CuNbO3 [R-3c], under 6 GPa by LDA -> theoretical band gap Eg 0.4 eV [measured: CuNbO3 (monoclinic, C2/m) at ambient pressure: band gap = 2.0 eV]
Zn4GeSiO8 [I-4] by PBEsol+D3 -> theoretical band gap Eg 2.2 eV